Calculated properties

magnesium chlorite (C2/c, #15); r²SCAN; high-frequency dielectric constant ε∞ 2.78
sodium peroxide (P-62m, #189); r²SCAN; high-frequency dielectric constant ε∞ 2.36; lowest optic-mode frequency ω_opt,min 163 1/cm; maximum zone-center phonon frequency with LO-TO splitting 861 1/cm; in-phase vibration frequency of Na and its periodic replicas 233 1/cm
Be₂MgCl₆ (C2/m, #12); r²SCAN; high-frequency dielectric constant ε∞ 2.91
LiNa₂PO₄ (I-4, #82); r²SCAN; high-frequency dielectric constant ε∞ 2.34
AlAgI₄ (Cmcm, #63); r²SCAN; high-frequency dielectric constant ε∞ 4.47
Ag₇RbS₄ (P4/n, #85); r²SCAN; high-frequency dielectric constant ε∞ 7.62; lowest optical phonon frequency at Γ 15 1/cm; maximum zone-center phonon frequency with LO-TO splitting 300 1/cm
vanadium dioxyfluoride (Cc, #9); r²SCAN; high-frequency dielectric constant ε∞ 4.89; lowest optical phonon frequency at Γ 81 1/cm; maximum zone-center phonon frequency with LO-TO splitting 1049 1/cm; largest principal component of the Born dynamical charge on vanadium 7.82 e; refractive index for light polarised along the slowest principal axis 2.51
Cs2SnGeBr6 (R3m); r²SCAN; high-frequency dielectric constant ε∞ 6.20